Relaxed structures from a DFT study of Ti on Al's site in AlAs (F-43m)

They can include metastable forms and reference structures, such as a clean host or a free molecule. Learned potentials proposed many of the starting structures, and made any amorphous part.

A periodic cell (Al107As108Ti, net moment 1 μB), relaxed in HSE06:
216
Lattice="0 0 17.0359 0 17.0361 0 -17.0361 0 0" pbc="T T T"
Al -11.358 0 0
Al -5.678 0 0
Ti -0.001 0.001 0
Al -14.193 2.844 0.004
Al -8.518 2.84 0
Al -11.355 5.681 0
Al -5.681 5.681 0
Al 0 5.678 0
Al -14.197 8.518 0
Al -8.518 8.518 0
Al -2.839 8.518 0
Al -11.355 11.355 0
Al -5.681 11.355 0
Al 0 11.358 0
Al -8.518 14.197 0
Al -2.844 14.193 0.004
As -9.938 1.42 1.42
As -4.257 1.419 1.42
As -12.773 4.263 1.421
As -7.099 4.259 1.419
As -1.419 4.257 1.419
As -15.617 7.098 1.42
As -9.937 7.1 1.42
As -4.259 7.099 1.419
As -12.777 9.938 1.419
As -7.1 9.937 1.42
As -1.42 9.938 1.42
As -15.618 12.78 1.419
As -9.938 12.777 1.419
As -4.263 12.773 1.421
As -12.779 15.618 1.419
As -7.098 15.617 1.42
As -15.587 1.448 1.478
As -1.449 15.588 1.478
Al -8.518 0 2.84
Al -11.356 2.839 2.841
Al -5.678 2.84 2.838
Al -14.197 5.68 2.841
Al -8.518 5.679 2.839
Al -2.84 5.678 2.838
Al -11.357 8.519 2.839
Al -5.679 8.518 2.839
Al 0 8.518 2.84
Al -14.197 11.359 2.838
Al -8.519 11.357 2.839
Al -2.839 11.356 2.841
Al -11.358 14.197 2.838
Al -5.68 14.197 2.841
Al -14.177 0.001 2.864
Al -2.859 0 2.864
Al 0.001 2.859 2.864
Al -0.001 14.178 2.864
As -12.762 1.422 4.277
As -7.099 1.421 4.258
As -1.423 1.423 4.267
As -15.614 4.274 4.276
As -9.937 4.261 4.259
As -4.259 4.259 4.259
As -12.776 7.099 4.258
As -7.099 7.099 4.259
As -1.421 7.099 4.258
As -15.616 9.938 4.258
As -9.938 9.938 4.259
As -4.261 9.937 4.259
As -12.777 12.777 4.259
As -7.099 12.776 4.259
As -1.422 12.763 4.276
As -15.614 15.614 4.267
As -9.938 15.616 4.258
As -4.274 15.614 4.277
Al -5.688 0.002 5.688
Al 0 0 5.682
Al -14.195 2.841 5.684
Al -8.517 2.841 5.677
Al -2.842 2.842 5.684
Al -11.356 5.68 5.678
Al -5.679 5.679 5.678
Al -0.002 5.688 5.688
Al -14.195 8.519 5.677
Al -8.518 8.518 5.678
Al -2.841 8.517 5.677
Al -17.034 11.348 5.688
Al -11.357 11.357 5.678
Al -5.68 11.356 5.678
Al -14.195 14.195 5.684
Al -8.519 14.195 5.677
Al -2.841 14.195 5.684
Al -11.348 17.034 5.688
As -15.616 1.42 7.1
As -9.933 1.422 7.101
As -4.262 1.421 7.101
As -12.774 4.262 7.1
As -7.099 4.261 7.097
As -1.421 4.262 7.101
As -15.614 7.104 7.101
As -9.937 7.099 7.098
As -4.261 7.099 7.097
As -12.776 9.937 7.097
As -7.099 9.937 7.098
As -1.422 9.933 7.101
As -15.615 12.774 7.101
As -9.937 12.776 7.097
As -4.262 12.774 7.1
As -12.774 15.615 7.101
As -7.104 15.614 7.101
As -1.42 15.616 7.1
Al -14.195 0 8.518
Al -8.518 0 8.518
Al -2.841 0 8.518
Al -11.355 2.842 8.517
Al -5.681 2.842 8.518
Al 0 2.841 8.518
Al -14.195 5.681 8.517
Al -8.518 5.68 8.518
Al -2.842 5.681 8.518
Al -11.357 8.518 8.518
Al -5.68 8.518 8.518
Al 0 8.518 8.518
Al -14.195 11.355 8.518
Al -8.518 11.357 8.518
Al -2.842 11.355 8.517
Al -11.355 14.195 8.518
Al -5.681 14.195 8.517
Al 0 14.195 8.518
As -12.774 1.421 9.935
As -7.104 1.422 9.935
As -1.42 1.42 9.936
As -15.615 4.262 9.935
As -9.937 4.261 9.939
As -4.262 4.262 9.936
As -12.776 7.099 9.939
As -7.099 7.099 9.938
As -1.422 7.104 9.935
As -15.614 9.933 9.935
As -9.937 9.937 9.938
As -4.261 9.937 9.939
As -12.774 12.774 9.936
As -7.099 12.776 9.939
As -1.421 12.774 9.935
As -15.616 15.616 9.936
As -9.933 15.614 9.935
As -4.262 15.615 9.935
Al -11.348 0.002 11.348
Al -17.034 5.688 11.348
Al -0.002 11.349 11.348
Al -5.688 17.034 11.348
Al 0 0 11.354
Al -14.195 2.842 11.352
Al -8.519 2.841 11.358
Al -2.841 2.841 11.352
Al -11.357 5.679 11.358
Al -5.68 5.68 11.358
Al -14.195 8.517 11.359
Al -8.518 8.518 11.357
Al -2.841 8.519 11.358
Al -11.356 11.356 11.358
Al -5.679 11.357 11.358
Al -14.195 14.195 11.352
Al -8.517 14.195 11.358
Al -2.842 14.195 11.352
As -15.614 1.423 12.769
As -9.938 1.421 12.778
As -4.274 1.422 12.759
As -12.777 4.259 12.777
As -7.099 4.261 12.777
As -1.422 4.274 12.759
As -15.616 7.099 12.778
As -9.938 7.099 12.777
As -4.261 7.099 12.777
As -12.776 9.937 12.777
As -7.099 9.938 12.777
As -1.421 9.938 12.778
As -15.614 12.763 12.76
As -9.937 12.776 12.777
As -4.259 12.777 12.777
As -12.762 15.614 12.759
As -7.099 15.616 12.778
As -1.423 15.614 12.769
Al -14.177 -0.001 14.172
Al -8.518 0 14.196
Al -2.859 0.001 14.171
Al -11.358 2.84 14.198
Al -5.68 2.839 14.195
Al -0.001 2.859 14.172
Al -14.197 5.678 14.198
Al -8.519 5.679 14.197
Al -2.839 5.68 14.195
Al -11.357 8.518 14.197
Al -5.679 8.519 14.197
Al 0 8.518 14.196
Al -14.197 11.356 14.195
Al -8.518 11.357 14.197
Al -2.84 11.359 14.198
Al -11.356 14.197 14.195
Al -5.678 14.197 14.198
Al 0.001 14.178 14.172
As -12.779 1.419 15.616
As -7.098 1.42 15.616
As -1.449 1.449 15.558
As -15.618 4.257 15.616
As -9.938 4.259 15.616
As -4.264 4.264 15.615
As -12.777 7.099 15.616
As -7.1 7.1 15.616
As -1.42 7.098 15.616
As -15.617 9.938 15.616
As -9.937 9.937 15.616
As -4.259 9.938 15.616
As -12.773 12.773 15.615
As -7.099 12.777 15.616
As -1.419 12.78 15.616
As -15.588 15.588 15.558
As -9.938 15.617 15.616
As -4.257 15.618 15.616
Al -2.844 2.844 17.031
Al -14.193 14.193 17.032
